Calculated properties

## LuGaYN3 (Imm2), at 3 GPa
DFT (PBE) results
longest Y bond length in the first coordination shell: 2.412 Å
volume change: -1.724 %

## Y2TaNbO8 (C222)
DFT (PBE) results
longest Y bond length in the first coordination shell: 2.165 Å

## NaY2CuS4 (Cmcm), uniaxial [001] strain of +0.75%
DFT (PBEsol) results
longest Y bond length in the first coordination shell: 2.753 Å
⟨ε_⊥⟩: -0.218 %

## Y2GeSiO7 (Cm), uniaxial [001] strain of -1%
DFT (PBEsol) results
longest Y bond length in the first coordination shell: 2.315 Å
⟨ε_⊥⟩: 0.348 %